At the r2SCAN+D3(BJ) level, lithium sulfide (space group Fm-3m) (keeping the Li<sub>2</sub>Se lattice) shows an elastic tensor component C<sub>44</sub> of 25.36 GPa, a ν (Hill average) of 0.083, a polycrystalline longitudinal sound velocity of 6.449 km/s, a v<sub>t</sub> (polycrystal) of 4.348 km/s and a Debye temperature (elastic) of 543.9 K.
At the DFT (PBEsol) level, molybdenum mononitride (space group P6<sub>3</sub>/mmc) (+2% (0001) biaxial strain, out-of-plane dimension fixed) shows a computed VBM–CBM gap of 0.00 eV. In the lab, unstrained MoN (hexagonal, ordered, P63mc) shows a band gap of 0 eV (a metal, no gap).
According to r2SCAN meta-GGA, Ru<sub>2</sub>Mo<sub>2</sub>CP<sub>3</sub> (space group P3m1) has a volume per atom of 13.2 Å^3/atom.
At the DFT (PBEsol) level, PdCo (space group P-6m2) ([0001] axis strained uniaxially by +1.5%) shows an average strain perpendicular to the loading direction of -0.380 %.
According to r2SCAN meta-GGA, ZnCaO<sub>2</sub> (space group P-6m2) has an E<sub>form</sub> of -2.23 eV per atom.
At the r2SCAN meta-GGA level, GaScYN<sub>3</sub> (space group P3m1) (keeping the YScInN<sub>3</sub> lattice) shows a computed VBM–CBM gap of 1.35 eV.
At the DFT (PBE) level, ordered PtS<sub>0.5</sub>Se<sub>1.5</sub> (space group P3m1) (remark: doubtful) shows a D(E) averaged from about 0.2 eV below to about 0.2 eV above E<sub>F</sub> of 0.209 states/eV per atom.
At the rev-vdW-DF2 level, CdTeMoO<sub>6</sub> (space group P-42<sub>1</sub>m) ((001) in-plane biaxial strain of +2.4%) shows a strain along the (001) plane normal of -1.657 %.